SG4 run on CrCo2 (P6_3/mmc, no. 194) finished: mean density of states in a window of roughly ±0.2 eV centred on EF = 1.106 states/eV per atom, modulus of rigidity (Hill average) = 140.9 GPa, Young's modulus (Voigt–Reuss–Hill average) = 361.1 GPa, c11 = 480.7 GPa, c12 = 206.3 GPa, c13 = 136.7 GPa
PET-MAD-S 1.6 (machine-learned potential) run on Ta2MoN3 (R32, no. 155) finished: cell volume per atom = 10.5 Å³ per atom
SCAN+rVV10 run on Zr4CN3 (R-3m) finished: calculated electronic band gap = 0.00 eV
N12 run on Li2BaSrSb2 (P-3m1, no. 164) finished: modulus of rigidity (Hill average) = 24.76 GPa, Young's modulus (Voigt–Reuss–Hill average) = 58.98 GPa, c11 = 72.89 GPa, c12 = 11.63 GPa, c13 = 21.21 GPa, c33 = 39.71 GPa